DFT results

Crystal	System	Functional	Remark	Result
dissociation of adsorbed MoO2F2 into adsorbed MoO2F and F on B-precovered Mo(110) (23.2 B atoms per nm²)	surface cell area 1.12 nm²	rev-vdW-DF2	this method missed its lab check on clean surfaces' barriers; it binds differently on the clean surface	transition-state energy relative to that on the clean surface, both referenced to the gas phase 3.48 eV
the product complex of the gas-phase silylation MoCl4 + Si2H6 → Mo(SiH3)Cl3 + SiH3Cl	triplet	r2SCAN-D4//ωB97X-D3(BJ)	not checked against measurements	relative enthalpy ΔH at 298 K (isolated reactants taken as zero) 0.5 kJ mol⁻¹
gaseous Nb(SH)2	name: bis(sulfanyl)niobium	ωB97X-D3(BJ)	-	Nb–S distance (center to ligand) 2.352 Å; S-Nb-S bond angle 137 degrees
reaction Al(CH3CH(CH2)CH3)2* → Al(CH3CH(CH2)CH3)* + CH3CH(CH2)CH3* on Al-terminated θ-CuAl2(001)	-	r2SCAN+rVV10//rev-vdW-DF2	the same calculation in rev-vdW-DF2 missed its lab check	reaction barrier measured from the adsorbed reactant 0.08 eV
clean Au(111)	ordered monolayer of the thiol C11H24S (R-SH → RS* + ½ H2, R = undecyl), 5.49 molecules/nm², 2 per cell	optB88-vdW on rev-vdW-DF2 geometries	not checked against measurements; without the metal adatoms that real thiolates bind; without the herringbone reconstruction	energy change per molecule on reaction of the gas with the uncoated surface (negative if energy is released) -1.61 eV
clean (-111)-oriented monoclinic ZrO2 surface	surface O atom (bonded to 2 Zr, and to Hf of the adsorbate; 0.1 Å below the adsorbate-free surface's top heavy atom; one of 2 alike) beside the adsorbed product of the step HfCl3* → HfCl2* + Cl* (earlier: HfCl4 dissociates at its bond to Cl), surface coverage 0.75 nm⁻²	PBEsol ΔSCF on r2SCAN+rVV10 geometries	its lab check passed, but had no case like this; the product may have lower forms	O 1s core ionization energy (relative to the vacuum level of the surface with no adsorbate, calibrated using one experimental peak) 535.50 eV; XPS chemical shift of O 1s from the substrate component 0.16 eV
a-In–Ga–Zn–O with cation ratio In:Ga:Zn = 2:2:1	In atom (bonded to 5 O at 2.04 to 2.35 Å), defect-free, melt-quenched sample 6	LAK on r2SCAN geometries	such values missed their lab check, which had only other elements; a learned potential made the glass	¹¹⁵In C_Q -335 MHz
gas-phase dissociation MoO(acac)⁺ → Mo(acac) + O⁺	acac: acetylacetonato	ωB97M-V//ωB97X-D3(BJ)	not checked against measurements; a ground state's spin is unsure	dissociation energy (T = 0 K) 14.46 eV